Simulation summary

When neutral Vac_Au (next to 6 Sb) in Au4GeSb3 (Pm-3m) (32-atom cell, from the pure elements) is calculated with GGA-PBEsol (remark: doubtful), the defect formation energy is 0.54 eV.